First-principles data

compound  space group  theory  remark  calculated band gap [eV]
NdHoGeCl2  P3m1  hybrid DFT (HSE06)  4f levels left out  0.39